Calculated properties

r2SCAN meta-GGA predicts that Ti4B4CO in R3m has a room-temperature resistivity of 18.5 uOhm cm.
r²SCAN+rVV10 gives K2OsO4 in Amm2 an atomic volume of 15.6 Å³ per atom.
phonons alone in r²SCAN, at 300 K gives Na3LaTa4O12 in Im-3, #204 an electron MFP at room temperature from r²SCAN of 10.2 nm.
r2SCAN meta-GGA gives Co2ZnGa in I4/mmm, #139 a ΔHf of -0.07 eV per atom.
r2SCAN meta-GGA predicts that the (101) surface of CuAlO2 in I-42d has a surface energy σ of 1.22 J m-2.
r2SCAN meta-GGA predicts that HoScGa (013) in Pnma, #62 has a work function φ of 3.55 eV.
DFT (PBEsol) predicts that Zr6NbN7 in R-3, #148 has a crystal density of 7.55 g/cm³, an energy relative to competing phases of 22 meV atom⁻¹ and a total DOS at the Fermi energy of 0.33 per eV per atom.
r2SCAN meta-GGA predicts that ZrGe3As4 in R-3m, #166 has a computed energy band gap of 0.00 eV.
G0W0 from r²SCAN gives TaTc in Pm-3m, #221 (start: r²SCAN) a Fermi-level renormalisation factor Z from single-shot GW on r²SCAN of 0.74, a Fermi-level band narrowing in r2SCAN-based single-shot GW of 2 % and an occupied bandwidth from G₀W₀ on top of r²SCAN of 8.27 eV.
r2SCAN meta-GGA gives Li2CaBi2 in P-3m1, #164 a width of the spectral range with hyperbolic behavior of 0.11 eV, a CIELAB chroma C*ab of 17, a L* of 63, a red–green coordinate a* of 16, a b* (yellowness/blueness) of 3 and a smallest principal plasma frequency ħω_p of 3.18 eV.
r2SCAN meta-GGA predicts that MoSiP4 in R3m has a magnetization M of 0.00 Bohr magnetons per atom.
HSE06+D3 gives AgBiTeSe in R3m an atomic volume of 25.5 Å³ per atom.
r²SCAN+rVV10 gives InMoS2 in R-3m, #166 a crystal density of 5.60 g/cm³, a cohesive energy per atom of 4.41 eV per atom and a total DOS at the Fermi energy of 0.211 per eV per atom.
r²SCAN+rVV10 predicts that CaY2Te3 in Immm, #71 has an atomic volume of 29.7 Å³ per atom.
r2SCAN meta-GGA predicts that Y4Cu2Cd3 in P2/m, #10 has a magnetization M of 0.00 Bohr magnetons per atom.
r2SCAN meta-GGA predicts that Mg4P6N12Te in P6_3mc, #186 has an atomic volume of 14.2 Å³ per atom.